* AlB2-type HfB2 (P6/mmm), neutral B vacancy, 24-atom cell: DFT (r2SCAN) DOS near E<sub>F</sub> (about ±0.4 eV) 0.225 states/eV per atom